Computed values

| Compound | Symmetry | System | Method | Heat of formation [eV atom⁻¹] |
|---|---|---|---|---|
| (Ta₀.₇₅Sb₀.₂₅)₂O₅ | C2/c, monoclinic | statistically disordered mixed crystal | r2SCAN meta-GGA | -2.68 |
| orthorhombic MnBaF₄ | Cmc2₁, orthorhombic | - | r2SCAN+U | -3.58 |
| orthorhombic ordered InAs₀.₂₅P₀.₇₅ | Amm2, orthorhombic | - | r2SCAN+rVV10 | -0.35 |
| ScV₀.₂₅P₀.₇₅O₄ | I4₁/amd, tetragonal | statistically disordered mixed crystal | r2SCAN meta-GGA | -3.15 |
| tetragonal Ga₂TeSe₂ | I4₁md, tetragonal | - | r2SCAN+rVV10 | -0.60 |
| triclinic C₁₄H₁₄Cl₂CuN₂ | P-1, triclinic | - | r2SCAN+rVV10 | -0.11 |
| CuSc₀.₆₃₃Ga₀.₃₆₇O₂ | R-3m, rhombohedral | statistically disordered mixed crystal | r2SCAN meta-GGA | -2.17 |
| tetragonal BiLaOSe₂ | P4/nmm, tetragonal | - | r2SCAN+rVV10 | -1.94 |
| Ir₀.₇₅Pt₀.₂₅Ge | Pnma, orthorhombic | statistically disordered mixed crystal | r2SCAN meta-GGA | -0.40 |
| Mg(V₀.₃₇₅Al₀.₆₂₅)₂O₄ | I4₁/amd, tetragonal | statistically disordered mixed crystal | r2SCAN+U | -3.09 |
| SrRuO3 | C2221 | - | r2SCAN meta-GGA | -2.02 |
| monoclinic LuYO₄ | Cm, monoclinic | - | r2SCAN meta-GGA | -3.21 |